Silicon replacing hafnium in ferroelectric orthorhombic hafnium oxide was studied in HSE06 hybrid DFT, where its μ_spin(q = +1) equals 1 μB, its μ_spin(q = 0) equals 0 μB, its μ_spin(q = -1) equals 1 μB and its μ_spin(q = -2) equals 0 μB.
Within HSE06 hybrid DFT, silicon replacing aluminum neighboring zinc replacing aluminum in corundum (alumina) is found to have a μ_spin(q = +2) of 2 μB, a μ_spin(q = +1) of 1 μB, a μ_spin(q = 0) of 0 μB and a μ_spin(q = -2) of 0 μB.
Fluorine at an interstitial site neighboring fluorine at an interstitial site in 4H-silicon carbide in P6₃mc, hexagonal was studied in HSE06 hybrid DFT, where its μ_spin(q = 0) equals 0 μB and its μ_spin(q = -2) equals 0 μB.
A zirconium vacancy defect neighboring hydrogen at an interstitial site in HZO (HfZrO₄) in Pc, monoclinic (ordered alloy phase) was studied in HSE06 hybrid DFT (remark: the host may rearrange around v_Zr–H_i(+1)), where its μ_spin(q = +1) equals 0 μB.
Fluorine replacing oxygen neighboring titanium replacing zirconium in m-zirconia was studied in HSE06 hybrid DFT, where its μ_spin(q = +1) equals 0 μB, its μ_spin(q = 0) equals 1 μB and its μ_spin(q = -1) equals 2 μB.
Within HSE06 hybrid DFT, aluminum replacing silicon neighboring lithium at an interstitial site in alpha-quartz silica in P3₂21, trigonal is found to have a μ_spin(q = +1) of 1 μB and a μ_spin(q = 0) of 0 μB.
Within HSE06 hybrid DFT, carbon replacing oxygen neighboring an oxygen vacancy defect in β-gallium oxide in C2/m, monoclinic (remark: the host may rearrange around C_O–v_O(+4)) is found to have a μ_spin(q = +4) of 0 μB.
Within HSE06 hybrid DFT, a substitutional sulfur atom neighboring nickel at an interstitial site in silicon (Si) (remark: S_Si–Ni_i(-1) has rearranged away from the named sites) is found to have a μ_spin(q = -1) of 1 μB.